First-principles data

[PBE+D3(BJ)] As₂Se₃ (diarsenic triselenide) [P2₁/c]: mean interlayer distance = 4.838 Å
[r²SCAN] Li₂CaSiO₄ (lithium calcium orthosilicate) [I4̄2m], neutral vacancy on the calcium sublattice (VCa), 32-atom cell: total spin magnetic moment of the cell = 2 Bohr magnetons, largest on-site spin moment = 0.279 Bohr magnetons
[GGA-PBEsol] GeC₃Si₁₂ [Pm]: mean density of states in a window of roughly ±0.4 eV centred on E_F = 0.133 states/eV per atom, E_mix (ref. GeSi₃ and CSi₃, both R3m) = 69.82 meV atom⁻¹
[r²SCAN+D3(BJ)] HfZrS4 [C2/m], sheet, 2 layers: electron affinity = 5.24 eV
[r²SCAN] Zn₅S₃SeTe [Imm2]: computed widest DOS gap near the Fermi level E_F = 1.633 eV, computed highest occupied to lowest unoccupied eigenvalue gap = 1.633 eV
[GGA-PBEsol] TaHf₇C₅ [Cm]: theoretical density = 13.03 g/cm³, nearest-neighbor distance averaged over all atoms = 2.216 Å, unit cell dimension a = 11.07 Å, b lattice parameter = 6.488 Å, unit-cell edge length c = 6.496 Å, interaxial angle β in the conventional cell = 125.5 °
[MACE-MPA-0 (machine-learned potential)] ThFe2CSi [Cmcm]: atomic volume = 14.1 A^3/atom
[Stillinger-Weber (force field)] ZnHg₄CdSe₆ [Cm]: atomic volume = 27.1 A^3/atom
[GGA-PBE] Hf₂Si (dihafnium silicide) [I4/mcm], (100) surface plane, 9.7 Å film: mean density of states in a window of roughly ±0.2 eV centred on E_F = 0.692 states/eV per atom
[GGA-PBE] ordered Sn₀.₅Si₀.₅O₂ [P4̄2₁m]: computed widest DOS gap near the Fermi level E_F = 1.732 eV, computed highest occupied to lowest unoccupied eigenvalue gap = 1.732 eV
[GGA-PBE] TiSb₂ (titanium diantimonide) [I4/mcm], germanium at the antimony position (GeSb), 1 in 16 (remark: doubtful: it includes the strain energy of another functional's geometry): energy of substitution = 0.26 eV
[r²SCAN] IrLaSi₃(100) slab [I4mm], 4.3 Å film (remark: doubtful: it includes the strain energy of another functional's geometry): E_surf = 1.41 J/m^2
[PET-MAD-S 1.6 (machine-learned potential)] Sr2TiSnO6 [Fm-3m]: atomic volume = 12.7 A^3/atom
[GGA-PBEsol] CaV₂O₆ (calcium metavanadate) [C2/m], (110) surface plane, 13.8 Å film: electron affinity = 4.89 eV
[BLYP] Al₄Ni₃(001) slab [C2/m], 13.6 Å film: mean density of states in a window of roughly ±0.2 eV centred on E_F = 0.516 states/eV per atom
[GGA-PBEsol] ordered Cd₀.₈Hg₀.₂S [R3m]: Debye characteristic temperature from elastic data = 204.8 K
[r²SCAN] Zn₂CdMgTe₄ [P4̄m2]: computed widest DOS gap near the Fermi level E_F = 1.606 eV, computed highest occupied to lowest unoccupied eigenvalue gap = 1.606 eV
[MACE-MPA-0 (machine-learned potential)] ordered ZnS₀.₅Se₀.₅ [P3m1], neutral vacancy on the zinc sublattice (VZn) (site 4 of 6), 48-atom cell, from the pure elements: E_form = 2.90 eV
[r²SCAN] ordered Mg₀.₂Zn₀.₈S(112̄0) slab [R3m], 5.8 Å film: nearest-neighbor distance averaged over all atoms = 2.285 Å, slab thickness between the outermost nuclei = 4.213 Å, shortest interatomic distance d_min = 2.240 Å
[GGA-PBEsol] NbTa₂C₃ [P3̄m1], neutral vacancy on the carbon sublattice (VC) (next to 6 Ta), 24-atom cell, from the pure elements: E_form = 0.69 eV
[HSE03] InGaSe2, neutral Ga vacancy in a sheet, 48-atom cell: computed widest DOS gap near the Fermi level E_F = 1.456 eV, largest on-site spin moment = 0.116 Bohr magnetons
[GGA-PBEsol] SrGaGe [P-6m2]: mean density of states in a window of roughly ±0.4 eV centred on E_F = 0.396 states/eV per atom
[GGA-PBEsol] ordered Ga₀.₅Al₁.₅O₃ [R3], tin at the aluminum position (SnAl) (site 2 of 3), 8.33% Sn: largest on-site spin moment = 0.312 Bohr magnetons
[PET-OMAD-S (machine-learned potential)] SiGe₅P₆, sheet: enthalpy of mixing from the two-dimensional end members GeP and SiP of the same structure type = 1.386 meV atom⁻¹
[r²SCAN] HgCuBa₂S₄ [P4/mmm], neutral antisite mercury on the sulfur sublattice (HgS) (5-fold site), 32-atom cell, from the pure elements: E_form = 1.92 eV
[rSCAN] AlRuNb₄C₂ [P3̄m1], boron at the carbon position (BC) (site 1 of 3), 25% B (remark: doubtful: the average over energy may be far from the value at the Fermi level itself, and can even change the other way): mean density of states in a window of roughly ±0.4 eV centred on E_F = 0.467 states/eV per atom
[rSCAN] Cu₂LaSi₂ [I4/mmm]: computed E_g = 0.00 eV; vs measured: band gap = 0 eV (ThCr2Si2 type, a metal, no gap)
[GGA-PBE] GaIn₂Sb₃ [P3m1], neutral vacancy on the antimony sublattice (VSb) (next to 4 In), 24-atom cell: mean outward displacement of first-shell atoms from the defect site = -0.237 Å, greatest distance moved by any host atom = 0.906 Å
[LDA] Co₃Mn₃AsSbP [P6̄] (remark: doubtful: it includes the strain energy of another functional's geometry): E_mix (ref. Mn₃Co₃AsP₂ and Mn₃Co₃AsSb₂, both P6̄2m) = -13.75 meV atom⁻¹
[GGA-PBEsol] ordered GaSb₀.₇₅P₀.₂₅ [P4̄3m]: atomic volume = 26.2 A^3/atom
[GLLB-SC] BiTeI (bismuth tellurium iodide) [P3m1], sheet, 2 layers: computed E_g = 2.19 eV; vs measured: bulk BiTeI (P3m1): optical gap = 0.39 eV (295 K, absorption)
[WC] BiNbK₂O₆ [Fm3̄m], tantalum at the niobium position (TaNb), 1 in 4 (remark: doubtful: it includes the strain energy of another functional's geometry): energy of substitution = -0.60 eV